compound	symmetry	functional	remark	magnetic moment [μB per atom]
RbGdW2O8	C2/c	r2SCAN+U	the magnetic order is undecided	0.00